Simulation summary

With GGA-PBEsol, we obtain for Co4FePtNi12 (P-1, No. 2) (-1% uniaxial deformation along [100]) an electronic DOS in a window of about ±0.4 eV centered on the Fermi energy of 1.216 states/eV per atom, a spin polarization near the Fermi level of -63.34 %, a maximum atom-resolved spin moment of 2.718 μ_B, a strain energy of 1.044 meV atom⁻¹ and a σ_uniaxial (tensile > 0) of -3.101 GPa. Calculations on WMo2S2Se2Te2 (P3m1, No. 156) (P3m1 configuration, 4% heteroatomic pairs) with r2SCAN+rVV10 yield a formation energy per atom of -0.6 eV atom⁻¹. With MN15-L, we obtain for Ir8Si (I4/mmm, No. 139) (using the Ni8Si cell parameters) an electronic DOS in a window of about ±0.2 eV centered on the Fermi energy of 0.718 states/eV per atom. With DFT-LDA, we obtain for WRu3CoSi5 (P4mm) (+2.4% biaxial strain in the (001) plane, other dimensions held) an electronic DOS in a window of about ±0.2 eV centered on the Fermi energy of 0.493 states/eV per atom. Calculations on LiSr2AgP2 (P-6m2, No. 187) with SOGGA11 yield a harmonic average of the effective mass of holes over crystal directions of 0.142 m_0, a G_VRH of 33.59 GPa, a modulus of elasticity (Hill average) of 80.99 GPa, a C11 of 106.8 GPa and a C12 of 30.50 GPa. With SevenNet-l3i5 (machine-learned potential), we obtain for BaTiAs2 (P63/mmc) a lowest zone-center optical phonon frequency (negative if imaginary) of 51.97 cm-1. Calculations on ordered Cd0.5Zn0.5Te (Pna21, No. 33) (-3.6% uniaxial deformation along [001]) with BLYP+D3(BJ) yield a me* of 0.07 m_0. With rVV10, we obtain for WSTe (P2/m) an electronic DOS in a window of about ±0.2 eV centered on the Fermi energy of 0.393 states/eV per atom, a G_VRH of 32.83 GPa, a modulus of elasticity (Hill average) of 79.98 GPa and a Poisson's ratio (Voigt–Reuss–Hill average) of 0.218.